First-principles data

crystal & symmetry & system & functional & result \\
\hline
BiIn2Te & R-3m & start: r²SCAN & G₀W₀@r²SCAN & inelastic lifetime τ of 2 eV electrons in the G0W0 approximation 10.3 fs; G0W0 electron inelastic mean free path at 2 eV 8.7 nm; quasihole lifetime at 2 eV from one-shot GW 6.2 fs; G0W0 hole inelastic mean free path at 2 eV 4.3 nm; G0W0 electron inelastic mean free path at 5 eV 2.7 nm \\
Zr2S3 & R-3m & - & G₀W₀@r²SCAN & inelastic lifetime τ of 2 eV electrons in the G0W0 approximation 3.8 fs; G0W0 electron inelastic mean free path at 2 eV 1.1 nm; G0W0 electron inelastic mean free path at 5 eV 0.5 nm; quasihole lifetime at 2 eV from one-shot GW 18.0 fs; G0W0 hole inelastic mean free path at 2 eV 5.4 nm \\
PbS7Zr4 & R-3m & start: r²SCAN & G₀W₀@r²SCAN & inelastic lifetime τ of 2 eV electrons in the G0W0 approximation 2.4 fs; G0W0 electron inelastic mean free path at 2 eV 0.9 nm; quasihole lifetime at 2 eV from one-shot GW 9.8 fs; G0W0 hole inelastic mean free path at 2 eV 3.3 nm; G0W0 electron inelastic mean free path at 5 eV 0.5 nm \\
AlCu4Zn5 & P4/m & start: r²SCAN & G₀W₀@r²SCAN & inelastic lifetime τ of 2 eV electrons in the G0W0 approximation 25.4 fs; G0W0 electron inelastic mean free path at 2 eV 27.0 nm; quasihole lifetime at 2 eV from one-shot GW 18.6 fs; G0W0 hole inelastic mean free path at 2 eV 15.6 nm; G0W0 electron inelastic mean free path at 5 eV 5.2 nm \\
Ba4Pt & Cmmm & start: r²SCAN & G₀W₀@r²SCAN & inelastic lifetime τ of 2 eV electrons in the G0W0 approximation 2.6 fs; G0W0 electron inelastic mean free path at 2 eV 0.8 nm; quasihole lifetime at 2 eV from one-shot GW 1.3 fs; G0W0 hole inelastic mean free path at 2 eV 0.3 nm; G0W0 electron inelastic mean free path at 5 eV 0.3 nm \\
Hf2Te3 & R-3 & start: r²SCAN & G₀W₀@r²SCAN & inelastic lifetime τ of 2 eV electrons in the G0W0 approximation 3.1 fs; G0W0 electron inelastic mean free path at 2 eV 0.6 nm; quasihole lifetime at 2 eV from one-shot GW 9.9 fs; G0W0 hole inelastic mean free path at 2 eV 4.0 nm; G0W0 electron inelastic mean free path at 5 eV 0.7 nm \\
BiMgSe2 & R-3m & - & G₀W₀@r²SCAN & inelastic lifetime τ of 2 eV electrons in the G0W0 approximation 5.1 fs; G0W0 electron inelastic mean free path at 2 eV 4.3 nm; G0W0 electron inelastic mean free path at 5 eV 2.7 nm; quasihole lifetime at 2 eV from one-shot GW 1.3 fs; G0W0 hole inelastic mean free path at 2 eV 0.8 nm \\
AuLiZn2 & Fm-3m & - & G₀W₀@r²SCAN & inelastic lifetime τ of 2 eV electrons in the G0W0 approximation 9.8 fs; G0W0 electron inelastic mean free path at 2 eV 11.9 nm; G0W0 electron inelastic mean free path at 5 eV 4.0 nm; quasihole lifetime at 2 eV from one-shot GW 7.9 fs; G0W0 hole inelastic mean free path at 2 eV 9.1 nm \\
C2HfTa & P4/mmm & - & G₀W₀@r²SCAN & inelastic lifetime τ of 2 eV electrons in the G0W0 approximation 9.2 fs; G0W0 electron inelastic mean free path at 2 eV 8.0 nm; G0W0 electron inelastic mean free path at 5 eV 1.4 nm; quasihole lifetime at 2 eV from one-shot GW 16.3 fs; G0W0 hole inelastic mean free path at 2 eV 13.0 nm \\
Fe3Mn2Ni3 & P-4m2 & start: r²SCAN & G₀W₀@r²SCAN & inelastic lifetime τ of 2 eV electrons in the G0W0 approximation 4.1 fs; G0W0 electron inelastic mean free path at 2 eV 1.5 nm; quasihole lifetime at 2 eV from one-shot GW 6.7 fs; G0W0 hole inelastic mean free path at 2 eV 0.8 nm; G0W0 electron inelastic mean free path at 5 eV 0.9 nm; λ_maj/λ_min for electrons at 2 eV (G0W0) 26.1 \\
Sc4Zr5 & R-3m & start: r²SCAN & G₀W₀@r²SCAN & inelastic lifetime τ of 2 eV electrons in the G0W0 approximation 3.7 fs; G0W0 electron inelastic mean free path at 2 eV 0.7 nm; quasihole lifetime at 2 eV from one-shot GW 2.0 fs; G0W0 hole inelastic mean free path at 2 eV 0.7 nm; G0W0 electron inelastic mean free path at 5 eV 0.3 nm \\
InPd & P6/mmm & - & G₀W₀@r²SCAN & inelastic lifetime τ of 2 eV electrons in the G0W0 approximation 9.3 fs; G0W0 electron inelastic mean free path at 2 eV 7.9 nm; G0W0 electron inelastic mean free path at 5 eV 2.4 nm; quasihole lifetime at 2 eV from one-shot GW 11.7 fs; G0W0 hole inelastic mean free path at 2 eV 3.0 nm \\
Cu4Au7Ge & P4/mmm & start: r²SCAN & G₀W₀@r²SCAN & inelastic lifetime τ of 2 eV electrons in the G0W0 approximation 14.3 fs; G0W0 electron inelastic mean free path at 2 eV 13.7 nm; quasihole lifetime at 2 eV from one-shot GW 21.3 fs; G0W0 hole inelastic mean free path at 2 eV 3.4 nm; G0W0 electron inelastic mean free path at 5 eV 3.2 nm \\
As3SiZn2 & Imm2 & start: r²SCAN & G₀W₀@r²SCAN & inelastic lifetime τ of 2 eV electrons in the G0W0 approximation 21.9 fs; G0W0 electron inelastic mean free path at 2 eV 9.5 nm; quasihole lifetime at 2 eV from one-shot GW 3.3 fs; G0W0 hole inelastic mean free path at 2 eV 1.4 nm; G0W0 electron inelastic mean free path at 5 eV 2.0 nm \\
C4Hf3Zr & R-3m & start: r²SCAN & G₀W₀@r²SCAN & inelastic lifetime τ of 2 eV electrons in the G0W0 approximation 15.9 fs; G0W0 electron inelastic mean free path at 2 eV 15.2 nm; quasihole lifetime at 2 eV from one-shot GW 14.6 fs; G0W0 hole inelastic mean free path at 2 eV 7.9 nm; G0W0 electron inelastic mean free path at 5 eV 2.8 nm \\
NSc3V5 & P4/mmm & start: r²SCAN & G₀W₀@r²SCAN & inelastic lifetime τ of 2 eV electrons in the G0W0 approximation 3.7 fs; G0W0 electron inelastic mean free path at 2 eV 0.5 nm; quasihole lifetime at 2 eV from one-shot GW 3.7 fs; G0W0 hole inelastic mean free path at 2 eV 0.5 nm; G0W0 electron inelastic mean free path at 5 eV 0.3 nm \\
Lu2CN & R-3m & - & G₀W₀@r²SCAN & inelastic lifetime τ of 2 eV electrons in the G0W0 approximation 6.3 fs; G0W0 electron inelastic mean free path at 2 eV 5.9 nm; G0W0 electron inelastic mean free path at 5 eV 2.2 nm; quasihole lifetime at 2 eV from one-shot GW 3.0 fs; G0W0 hole inelastic mean free path at 2 eV 0.5 nm \\
Be2CGa & P-3m1 & - & G₀W₀@r²SCAN & inelastic lifetime τ of 2 eV electrons in the G0W0 approximation 10.7 fs; G0W0 electron inelastic mean free path at 2 eV 9.2 nm; G0W0 electron inelastic mean free path at 5 eV 2.8 nm; quasihole lifetime at 2 eV from one-shot GW 14.7 fs; G0W0 hole inelastic mean free path at 2 eV 12.7 nm \\
Y3SbTe2 & P-3m1 & start: r²SCAN & G₀W₀@r²SCAN & inelastic lifetime τ of 2 eV electrons in the G0W0 approximation 3.8 fs; G0W0 electron inelastic mean free path at 2 eV 1.3 nm; quasihole lifetime at 2 eV from one-shot GW 16.8 fs; G0W0 hole inelastic mean free path at 2 eV 5.2 nm; G0W0 electron inelastic mean free path at 5 eV 0.6 nm \\
tetragonal germanium phosphide & - & - & G₀W₀@r²SCAN & inelastic lifetime τ of 2 eV electrons in the G0W0 approximation 19.7 fs; G0W0 electron inelastic mean free path at 2 eV 16.4 nm; G0W0 electron inelastic mean free path at 5 eV 3.6 nm; quasihole lifetime at 2 eV from one-shot GW 14.9 fs; G0W0 hole inelastic mean free path at 2 eV 12.9 nm \\
LiOPd2Ti3 & Fd-3m & start: r²SCAN & G₀W₀@r²SCAN & inelastic lifetime τ of 2 eV electrons in the G0W0 approximation 2.3 fs; G0W0 electron inelastic mean free path at 2 eV 0.2 nm; quasihole lifetime at 2 eV from one-shot GW 5.0 fs; G0W0 hole inelastic mean free path at 2 eV 0.7 nm; G0W0 electron inelastic mean free path at 5 eV 0.3 nm \\
GeSi7Ta4 & P3212 & - & G₀W₀@r²SCAN & inelastic lifetime τ of 2 eV electrons in the G0W0 approximation 17.4 fs; G0W0 electron inelastic mean free path at 2 eV 5.0 nm; G0W0 electron inelastic mean free path at 5 eV 1.0 nm; quasihole lifetime at 2 eV from one-shot GW 15.3 fs; G0W0 hole inelastic mean free path at 2 eV 3.9 nm \\
ScAu3 & I4/mmm & - & G₀W₀@r²SCAN & inelastic lifetime τ of 2 eV electrons in the G0W0 approximation 5.1 fs; G0W0 electron inelastic mean free path at 2 eV 1.2 nm; G0W0 electron inelastic mean free path at 5 eV 0.6 nm; quasihole lifetime at 2 eV from one-shot GW 9.2 fs; G0W0 hole inelastic mean free path at 2 eV 5.7 nm \\
Au4GaPt2 & P4/mmm & - & G₀W₀@r²SCAN & inelastic lifetime τ of 2 eV electrons in the G0W0 approximation 16.8 fs; G0W0 electron inelastic mean free path at 2 eV 15.6 nm; G0W0 electron inelastic mean free path at 5 eV 3.3 nm; quasihole lifetime at 2 eV from one-shot GW 15.9 fs; G0W0 hole inelastic mean free path at 2 eV 4.2 nm \\
epsilon-Ag3Sn & Pmmn & - & G₀W₀@r²SCAN & inelastic lifetime τ of 2 eV electrons in the G0W0 approximation 17.2 fs; G0W0 electron inelastic mean free path at 2 eV 16.3 nm; G0W0 electron inelastic mean free path at 5 eV 3.7 nm; quasihole lifetime at 2 eV from one-shot GW 13.9 fs; G0W0 hole inelastic mean free path at 2 eV 12.9 nm \\
BaCsSr2 & Fm-3m & start: r²SCAN & G₀W₀@r²SCAN & inelastic lifetime τ of 2 eV electrons in the G0W0 approximation 2.1 fs; G0W0 electron inelastic mean free path at 2 eV 0.7 nm; quasihole lifetime at 2 eV from one-shot GW 1.0 fs; G0W0 hole inelastic mean free path at 2 eV 0.5 nm; G0W0 electron inelastic mean free path at 5 eV 0.2 nm \\
PbBi3 & R-3m & start: r²SCAN & G₀W₀@r²SCAN & inelastic lifetime τ of 2 eV electrons in the G0W0 approximation 7.5 fs; G0W0 electron inelastic mean free path at 2 eV 10.3 nm; quasihole lifetime at 2 eV from one-shot GW 10.3 fs; G0W0 hole inelastic mean free path at 2 eV 8.9 nm; G0W0 electron inelastic mean free path at 5 eV 1.7 nm \\
ZrZn & Pm-3m & - & G₀W₀@r²SCAN & inelastic lifetime τ of 2 eV electrons in the G0W0 approximation 4.5 fs; G0W0 electron inelastic mean free path at 2 eV 2.5 nm; G0W0 electron inelastic mean free path at 5 eV 0.6 nm; quasihole lifetime at 2 eV from one-shot GW 3.6 fs; G0W0 hole inelastic mean free path at 2 eV 2.1 nm \\
lutetium tritelluride & Cmcm & start: r²SCAN & G₀W₀@r²SCAN & inelastic lifetime τ of 2 eV electrons in the G0W0 approximation 14.6 fs; G0W0 electron inelastic mean free path at 2 eV 11.4 nm; quasihole lifetime at 2 eV from one-shot GW 7.7 fs; G0W0 hole inelastic mean free path at 2 eV 3.6 nm; G0W0 electron inelastic mean free path at 5 eV 2.2 nm \\
Ni5Si3 & Amm2 & - & G₀W₀@r²SCAN & inelastic lifetime τ of 2 eV electrons in the G0W0 approximation 8.9 fs; G0W0 electron inelastic mean free path at 2 eV 4.6 nm; G0W0 electron inelastic mean free path at 5 eV 1.9 nm; quasihole lifetime at 2 eV from one-shot GW 4.8 fs; G0W0 hole inelastic mean free path at 2 eV 0.4 nm \\
yttrium tetraboride & P4/mbm & - & G₀W₀@r²SCAN & inelastic lifetime τ of 2 eV electrons in the G0W0 approximation 11.8 fs; G0W0 electron inelastic mean free path at 2 eV 10.0 nm; G0W0 electron inelastic mean free path at 5 eV 1.2 nm; quasihole lifetime at 2 eV from one-shot GW 17.0 fs; G0W0 hole inelastic mean free path at 2 eV 5.6 nm \\
CuOPd2Ti3 & Fd-3m & start: r²SCAN & G₀W₀@r²SCAN & inelastic lifetime τ of 2 eV electrons in the G0W0 approximation 2.3 fs; G0W0 electron inelastic mean free path at 2 eV 0.2 nm; quasihole lifetime at 2 eV from one-shot GW 6.9 fs; G0W0 hole inelastic mean free path at 2 eV 0.7 nm; G0W0 electron inelastic mean free path at 5 eV 0.3 nm \\